compound, system, theory, remark, result
splitting of CCHCHCHC* into CHCHC* and CHC* on the Al3Ta(110) surface with aluminum as the outermost layer, -, rev-vdW-DF2, not checked against measurements, "reaction energy relative to isolated adsorbed species, without coadsorbate interactions 0.45 eV"
Co(CH2CHCH2)(CO)* → Co(CO)* + CH2CHCH2* on Co(0001), -, r²SCAN+rVV10//rev-vdW-DF2, this method puts whole depositions too far uphill, "reaction energy relative to isolated adsorbed species, without coadsorbate interactions -0.10 eV"
the reaction RuO(Me-amd)* → RuO* + Me-amd* on Ru(10-11), "Me-amd: N,N'-dimethylacetamidinate", rev-vdW-DF2, this method puts whole depositions too far uphill, "reaction energy relative to isolated adsorbed species, without coadsorbate interactions -0.02 eV"
β-Si3N4(0001) with 6.0 OH/nm² and 6.0 NH/nm², "reaction OH* + aniline → NHPh* + H2O, 1.50 nm² cell", optB88-vdW//r²SCAN+rVV10, not checked against measurements; the slab has a lower form, "reaction energy with the products still adsorbed, referenced to the separated reactants 0.24 eV; overall reaction energy, separated reactants to separated products 0.75 eV; annealed-surface reaction energy, separated reactants to separated products 0.33 eV; E_des of the gaseous product 0.51 eV"
amorphous SiO2 with 4.1 OH per nm², "reaction O-H* + Ru(EtCp)2 → O-Ru(EtCp)* + EtCpH (Ru(EtCp)2 = bis(ethylcyclopentadienyl)ruthenium) at a full inhibitor layer of methanesulfonic acid (bound by MeSO3H + OH* → CH3SO3* + H2O; 3.4 per nm²), less one molecule per cell,, 1.45 nm² cell", HSE06-D3(BJ)//r²SCAN+rVV10, not checked against measurements; one patch of a glass that a learned potential made; the slab has a lower form, "reaction energy with the products still adsorbed, referenced to the separated reactants 1.19 eV; overall reaction energy, separated reactants to separated products 1.72 eV"
the reaction CH3C(CH)NCHCHNC(CH3)CH3* → CH3C(CH)NCHCHNC(CH2)CH3* + H* on Al/Ni-terminated NiAl(110), -, RPBE//rev-vdW-DF2, not checked against measurements, "reaction energy relative to isolated adsorbed species, without coadsorbate interactions 0.44 eV"
splitting of chemisorbed CH3CHC into adsorbed CH2CHC and a hydrogen adatom on Si-terminated NiSi2(111), -, optB88-vdW//rev-vdW-DF2, not checked against measurements, "reaction energy relative to isolated adsorbed species, without coadsorbate interactions 0.07 eV"
low-k organosilicate glass (SiCOH) with a 1:1 CH3:Si ratio (Si22C22O33H66 supercell), "reaction Si-O + NH3 → Si-NH2 + H-O of one molecule with one Si-O bond, at one 1.63 Å bond picked for a low transition state, with the attacked Si bonded to 3 O and 1 C, and the leaving O to 2 Si at an angle of 140° to the bond", r²SCAN+rVV10, this method missed its lab check on reaction energies; the glass is a bond-switching model, E(product) − E(empty glass) − E(free molecule) 0.27 eV
reaction Al(N(CH3)2)2(EtCp)* → Al(N(CH3)2)(EtCp)* + N(CH3)2* on Al-terminated RuAl(100), -, optB88-vdW//rev-vdW-DF2, this method puts whole depositions too far uphill, "reaction energy relative to isolated adsorbed species, without coadsorbate interactions 0.60 eV"
dimerized Si(100)-(2×1) with one terminal Si-Cl bond per dimer atom, "etch step (*Si)2(*SiCl)Si• + XeF2(g) → (*Si)2(*SiCl)SiF + XeF(g) (the dangling bond taking F from XeF2), 1.18 nm² cell", r²SCAN+rVV10, not checked against measurements, "overall reaction energy (isolated reactants to isolated products) -3.22 eV; reaction energy ΔE_r (free reactants to adsorbed products, desorption excluded) -3.40 eV; desorption energy E_des of the volatile product 0.18 eV"
OH-terminated amorphous Al2O3 (7.2 OH nm⁻²), "reaction acetone → acetone* (bound by its C and its O), 1.11 nm² cell", ωB97M-V//r²SCAN+rVV10, not checked against measurements; one patch of a glass that a learned potential made; the slab has a lower form, adsorbed-product state energy with respect to the isolated reactants (with annealing of the surface) -0.83 eV
elementary step CHC* → CH* + C* on the Ni termination of δ-Ni2Si(100) in the b < a < c cell setting, -, RPBE//rev-vdW-DF2, not checked against measurements, "reaction energy relative to isolated adsorbed species, without coadsorbate interactions 1.00 eV"
the reaction SiH2Cl2* → SiH2Cl* + Cl* on Ni/Si-terminated NiSi(111) precovered with 2.6 Si per nm², 1.16 nm² cell, RPBE//rev-vdW-DF2, not checked against measurements, "reaction energy relative to isolated adsorbed species, without coadsorbate interactions -0.70 eV"
Si0.5Ge0.5(100)-(2×1) slab with one H adsorbed on each atom of the surface dimers, "reaction Si-H* + Hf(NMe2)4 → Si-Hf(NMe2)3* + HNMe2 (Hf(NMe2)4 = tetrakis(dimethylamido)hafnium), 1.22 nm² cell", r²SCAN+rVV10, not checked against measurements; one random arrangement of the alloy, "reaction energy with the products still adsorbed, referenced to the separated reactants -0.72 eV; overall reaction energy, separated reactants to separated products -0.18 eV; E_des of the gaseous product 0.54 eV"
splitting of chemisorbed SiH3Br into adsorbed SiH3 and a bromine adatom on Si-terminated NbSi2(10-12), -, r²SCAN+rVV10//rev-vdW-DF2, not checked against measurements, "reaction energy relative to isolated adsorbed species, without coadsorbate interactions -0.86 eV"
SiClCH2CHCH2(ads) → SiCH2CHCH2(ads) + Cl(ads) on CoSi(100) with mixed Co/Si termination, -, rev-vdW-DF2, not checked against measurements, "reaction energy relative to isolated adsorbed species, without coadsorbate interactions 0.28 eV"
clean Mo(110), "reaction [CH3O3S]* + MoCl5 → Cl* + [CH3O3S]MoCl4* at a full inhibitor layer of methanesulfonic acid (bound by MeSO3H → CH3SO3* + ½ H2; 5.9 per nm²), less one molecule per cell,, 1.54 nm² cell", optB88-vdW//r²SCAN+rVV10, not checked against measurements; the reference layer relaxed to a lower form, "reaction energy with the products still adsorbed, referenced to the separated reactants -1.63 eV"
pristine TiN(100), "reaction [C2H3O2]* + Zr(NMe2)4 → NMe2* + [C2H3O2]Zr(NMe2)3* (Zr(NMe2)4 = tetrakis(dimethylamido)zirconium) at a full inhibitor layer of acetic acid (bound by AcOH → C2H3O2* + ½ H2; 5.6 per nm²), less one molecule per cell,, 1.78 nm² cell", optB88-vdW//r²SCAN+rVV10, not checked against measurements, "reaction energy with the products still adsorbed, referenced to the separated reactants -0.68 eV"
conversion of Al(N(CH3)2)3* and RhCl(CO)2* into Al(N(CH3)2)3Cl* and Rh(CO)2* on aluminum/rhodium-terminated RhAl(110), -, optB88-vdW//rev-vdW-DF2, this method puts whole depositions too far uphill, "reaction energy relative to isolated adsorbed species, without coadsorbate interactions -0.53 eV"
reaction SiBr* + H* → HBr* + Si* on Si-terminated TiSi(210) (axes b < c < a), -, rev-vdW-DF2, not checked against measurements, "reaction energy relative to isolated adsorbed species, without coadsorbate interactions 1.03 eV"
amorphous-phase HfSiO4, "reaction Hf-O + H2O → Hf-OH + H-O of one molecule with one Hf-O bond, at one 2.07 Å bond picked as typical, with the attacked Hf bonded to 6 O, and the leaving O to 3 Hf at angles of 98° and 138° to the bond", rev-vdW-DF2 on r²SCAN+rVV10 geometries, the same calculation in r2SCAN+rVV10 missed its lab check on reaction energies; a learned potential made the glass; other bonds change too; the search is unsure in glasses with a metal; the attacked bond doesn't fully break, E(product) − E(empty glass) − E(free molecule) -0.01 eV
clean Pt(111), "reaction HfCpCl3 → HfCl3* + C5H5* (HfCpCl3 = trichloro(cyclopentadienyl)hafnium), 1.07 nm² cell", r²SCAN+rVV10, not checked against measurements; its electronic state is in doubt, "reaction energy with the products still adsorbed, referenced to the separated reactants -3.54 eV"
CH3N(CH2)CH3(ads) → CH3N(CH)CH3(ads) + H(ads) on CoAl(110) with mixed Al/Co termination, -, optB88-vdW//rev-vdW-DF2, not checked against measurements, "reaction energy relative to isolated adsorbed species, without coadsorbate interactions -0.29 eV"
amorphous HfO2 with 6.7 OH per nm², "reaction O-H* + Hf(OtBu)4 → O-Hf(OtBu)3* + tBuOH (Hf(OtBu)4 = tetrakis(tert-butoxo)hafnium) at a full inhibitor layer of aniline (bound by aniline + OH* → C6H6N* + H2O; 4.2 per nm²), less one molecule per cell,, 1.19 nm² cell", HSE06-D3(BJ)//r²SCAN+rVV10, "not checked against measurements; a surface atom is drawn up, over an unknown barrier; one patch of a glass that a learned potential made", "reaction energy with the products still adsorbed, referenced to the separated reactants 0.28 eV; overall reaction energy, separated reactants to separated products 0.79 eV"